r2SCAN meta-GGA run on manganese interstitial in hydrogenated SiCN glass, 39 at.% hydrogen, charge state +1, averaged over the lowest-energy site in each cell (remark: the glass is a bond-switching model) finished: Mn Bader charge = 1.14 e, total magnetic moment = 4 μ_B
DD-r2SCAN run on aluminum nitride (AlN), hydrogen interstitial adjacent to a calcium-for-aluminum substitution, N↑ − N↓ equivalent to 1 μB at q = -1 and 0 μB at q = -2 (remark: one charge is never the lowest (negative U); the pair isn't bound at some charges; such values missed their lab check) finished: photoluminescence linewidth at 0 K for recombination of a conduction-band electron with the defect in charge state -1 = 0.76 eV, PL band width W(0 K) for hole capture by the -2 state = 0.62 eV
ωB97X-D3(BJ) run on intermediate complex in the ligand exchange WOF4 + In(CH3)3 → WO(CH3)F3 + In(CH3)2F in the gas phase, spin singlet, original and newly formed bonds coexisting finished: r(In–F) for the bond made in the reaction = 2.32 Å, Mayer bond index of the In-F bond that the reaction creates = 0.15
LAK on r2SCAN geometries run on amorphous In-Ga-Zn oxide (In:Ga:Zn = 3:2:1), O atom (bonded to 2 In, 1 Ga and 1 Zn; 3.29 Å from the defect) at an O vacancy (charge 0; the missing O was bonded to 1 In, 2 Ga and 1 Zn; nearest metals In at 1.6 Å, Ga at 1.6 Å, Ga at 2.7 Å, Zn at 3.1 Å and Ga at 3.2 Å) (remark: such values missed their lab check; a learned potential made the glass; the structure isn't a minimum in HSE06) finished: ¹⁷O quadrupole coupling constant (C_Q) = 3.70 MHz
DD-r2SCAN run on cubic diamond (carbon), hafnium at a substitutional site, ground-state configuration in each charge state finished: (1−/0) acceptor level above the valence band = 5.16 eV, rate of change with pressure of E_T − E_V for the (0/-1) level = 4 meV/GPa, d[E_C − ε(0/-1)]/dP = 1 meV/GPa
r2SCAN meta-GGA run on alpha-quartz germania, silicon-for-germanium substitution, charge 0, C2 symmetry, local vibrational mode: the 10th highest of 10, in a phonon gap finished: fraction of the mode's kinetic energy on a nearby Ge atom (2nd largest contribution among 4 such atoms) = 0.04, fraction of the mode's kinetic energy on a nearby Ge atom (3rd largest contribution among 4 such atoms) = 0.03, squared amplitude of the normalised mass-weighted eigenvector on a nearby Ge atom (4th largest value among 4 such atoms) = 0.03
PBEsol with a finer k-mesh on r2SCAN+rVV10 geometries run on short-circuited Hf(0001)/Pca2_1-ZrO2(001)/Hf(0001) heterostructure, 8 cation layers thick, hcp Hf strained to match the film, abrupt interfaces, single domain, polarization relative to cubic fluorite (remark: the same calculation in HSE06 missed its lab check) finished: Schottky barrier for electrons Φ_Bn (P away from the contact) = 0.58 eV, n-type SBH (polarization into the interface) = 0.42 eV, hole barrier Φ_h at the interface with negative bound polarization charge = 3.25 eV, Schottky barrier for holes Φ_Bp (P toward the contact) = 3.40 eV
harmonic transition-state theory on r2SCAN+rVV10//rev-vdW-DF2 run on AlI3* → AlI2* + I* on the Al-terminated Al3Ti(110) surface with 8.6 CH3/nm² preadsorbed, 1.4 nm² surface supercell (remark: the same calculation in rev-vdW-DF2 missed its lab check on clean surfaces' barriers; the layer has a lower arrangement that the search missed; the layer is metastable; only an estimate, as no saddle converged; may be too fast, as any rise to the separated fragments isn't counted) finished: log10 of the forward rate constant in s⁻¹ at 200 °C = -19.5, log10 of the forward rate constant in s⁻¹ at 300 °C = -13.9, log10 of the forward rate constant in s⁻¹ at 400 °C = -10.0, log10 of the reactive sticking probability at 300 °C, assuming no blocking by the layer = -23.4
harmonic transition-state theory on optB88-vdW//rev-vdW-DF2 run on Cl loss from WO2Cl2* to give WO2Cl* and Cl* on the Si-terminated (112) facet of tetragonal-phase WSi2 already carrying 7.2 H adatoms per nm², 1.24 nm² surface supercell (remark: the same calculation in rev-vdW-DF2 missed its lab check on clean surfaces' barriers; the layer rearranges into a higher form than its reference, and a lower one may exist; the saddle has no imaginary mode on a rigid slab; may be too fast, as any rise to the separated fragments isn't counted) finished: log10 of the forward rate constant in s⁻¹ at 200 °C = 5.5, log10 of the forward rate constant in s⁻¹ at 300 °C = 6.8, log10 of the forward rate constant in s⁻¹ at 400 °C = 7.7
DFT-LDA run on polar orthorhombic (Pca21) Hf0.5Zr0.5O2 with Ba on 3.12% of the cation sites and compensating vacancies on 1.56% of the O sites, (111) film at 0% biaxial strain, one quasi-random Zr16Hf15BaO63 cell, uniform polarization reversal through the tetragonal structure (remark: not checked against measurements) finished: energy barrier to polarisation reversal, ΔE_b = 62.9 meV per formula unit, energy of the switched state referenced to the as-built state, dopants staying on the same sites = 49.7 meV per formula unit, c-axis spontaneous polarization, half the polarization change on switching = 50.1 μC cm⁻²
RPBE//rev-vdW-DF2 run on MoH2Cp2 adsorbed on Mo(110) precovered with 11.4 H per nm², 1.75 nm² surface supercell (remark: the same calculation in rev-vdW-DF2 missed its lab check on clean surfaces; an adsorbate's ring lies on the surface, and has nearly left its metal; an adsorbed state may be short-lived) finished: ΔE_ads (negative for stable adsorption) = -1.22 eV
rev-vdW-DF2//r2SCAN+rVV10 run on aniline adsorbed on fluorinated wurtzite ZnO(0001), with 5.6 bridging F per nm², non-dissociative adsorption, θ = 0.92 nm⁻² (remark: not checked against measurements; the slab has an unscreened polarization field; a bond of the surface opens) finished: binding energy to the surface (negative if bound) = -1.83 eV
HSE06 hybrid DFT run on monoclinic hafnia (P21/c, monoclinic), hydrogen interstitial adjacent to a scandium-for-hafnium substitution, charge +1, spin 1/2, about C1 symmetry, nucleus: Sc with 7 O at 2.10 to 2.27 Å and 1 H at 2.27 Å, part of the defect, 2.27 Å from the atom with the most spin (remark: transition-metal guests' couplings missed their lab check) finished: Fermi contact hyperfine coupling of ⁴⁵Sc = -10.1 MHz, anisotropic hyperfine constant b of ⁴⁵Sc (A∥ = a + 2b) = -0.31 MHz
HSE06 on r2SCAN+rVV10 geometries run on Pca2₁ HfO2 with 6.25% Lu on cation sites, compensated by vacancies on 1.56% of O sites, (001) film, in-plane biaxial strain 0%, a single quasi-random Hf30Lu2O63 configuration, best (lowest) unconstrained path found for reversing P in 32 f.u. (remark: not checked against measurements; the path passes a structure below both polar states) finished: energy barrier to polarisation reversal, ΔE_b = 34.7 meV per formula unit
HSE06 hybrid DFT run on hafnium silicate (HfSiO4) (I41/amd, tetragonal), oxygen vacancy adjacent to a titanium-for-hafnium substitution, charge +1, spin 1/2, about Cs symmetry, nucleus: O with 1 Si at 1.62 Å, 1 Hf at 2.09 Å and 1 Ti at 2.16 Å, 2.16 Å from the atom with the most spin, mean of 2 alike finished: isotropic hyperfine parameter a for ¹⁷O = 1.38 MHz, ¹⁷O anisotropic HFCC A_aniso (A∥ = A_iso + 2A_aniso) = -1.61 MHz, net unpaired spin inside the atomic Voronoi polyhedron = 0.008 electrons
DD-r2SCAN run on HZO (HfZrO4) (Pc, monoclinic), hydrogen interstitial adjacent to an yttrium-for-zirconium substitution, overall spin moment 1 μB when the defect charge is +1, 0 μB when it is 0, metastable arrangement when it is 0 (remark: the same atoms are lower as another defect; the host also self-traps holes; from an extrapolated curve; such barriers missed their lab check, and real ones can be far lower) finished: classical hole capture barrier at charge 0 from the configuration coordinate diagram = 0.02 eV, Marcus barrier for hole capture in charge state 0 = 0.03 eV